First-principles data

According to HSE06 on r2SCAN geometries, an O atom (neighbours Zn at 1.95 Å (which has 5 O), Zn at 1.97 Å (4 O), In at 2.11 Å (6 O), Zn at 2.30 Å (4 O); 2.5 Å from the defect) at interstitial H (charge -1; as H on metal; nearest metals Zn at 1.7 Å, In at 1.9 Å, Zn at 3.0 Å, Ga at 3.3 Å and Ga at 3.5 Å) in amorphous InGaZnO$_{4}$ with a low mass density of 5.53 g cm⁻³ (remark: such values missed their lab check; a learned potential made the glass; usually not the lowest form at this charge; the sign means little, as η is near 1) has a ¹⁷O quadrupole coupling C_Q (eQV_zz/h) of -2.65 MHz and an electric field gradient asymmetry parameter of 0.93.